DFT results

Crystal & System & Method & Remark & e²qQ/h for ⁶⁹Ga [MHz] & Spin density integrated over the atom's Voronoi cell [electrons] \\
\hline
hexagonal GaN & V_Ga–Si_Ga center, charge 0, spin 1, about C1 symmetry, nucleus: Ga with 4 N at 1.91 to 1.99 Å, 5.15 Å from the atom with the most spin & DD-PBE0 on HSE06 geometries & the ground state is unsure & -14.9 & -0.005 \\